PBEsol on HSE06 geometries gives N replacing O next to S replacing O (N(O)–S(O)) in wurtzite OZn (charge 0, spin 1/2, about Cs symmetry, nucleus: S with 4 Zn at 2.25 to 2.29 Å, part of the defect, 3.15 Å from the atom with the most spin) a quadrupole coupling constant (QCC) eQV_zz/h for sulfur-33 of -7.95 MHz and a spin density integrated over the atom's Voronoi cell of 0.130 electrons.

r2SCAN on HSE06 geometries gives S on C's site next to interstitial O in 4H-SiC (P63mc) (4H polytype, charge +1, spin 1/2, on the quasi-cubic site of C, about C1 symmetry, nucleus: S with 4 Si at 2.17 to 2.30 Å, part of the defect, 5.59 Å from the atom with the most spin) (remark: this charge is never the stable one) a quadrupole coupling constant (QCC) eQV_zz/h for sulfur-33 of 6.59 MHz and a spin density integrated over the atom's Voronoi cell of 0.001 electrons.

DD-PBE0 on HSE06 geometries predicts that S replacing N next to Ti replacing Al (S(N)–Ti(Al)) in 2H-AlN (charge +1, spin 1/2, about Cs symmetry, nucleus: S with 3 Al at 2.21 Å and 1 Ti at 2.36 Å, part of the defect, 2.36 Å from the atom with the most spin) has a quadrupole coupling constant (QCC) eQV_zz/h for sulfur-33 of 0.89 MHz and a spin density integrated over the atom's Voronoi cell of 0.022 electrons.

r2SCAN on HSE06 geometries predicts that S replacing O (S(O)) in hexagonal GeO₂ (charge +1, spin 1/2, about C1 symmetry, nucleus: S with 2 Ge at 2.26 to 2.28 Å, part of the defect and with the most spin) (remark: a lower, rearranged state exists) has a quadrupole coupling constant (QCC) eQV_zz/h for sulfur-33 of -24.2 MHz and a spin density integrated over the atom's Voronoi cell of 0.782 electrons.

DD-PBE0 on HSE06 geometries gives S replacing O next to S replacing O (S(O)–S(O)) in monoclinic HfO₂ (charge -1, spin 1/2, on the O site with 3 Hf at a mean 2.08 Å and the O site with 3 Hf at a mean 2.08 Å, about C1 symmetry, nucleus: S with 4 Hf at 2.40 to 3.09 Å and 1 O at 2.72 Å, part of the defect, 2.41 Å from the atom with the most spin) a quadrupole coupling constant (QCC) eQV_zz/h for sulfur-33 of -6.52 MHz and a spin density integrated over the atom's Voronoi cell of 0.013 electrons.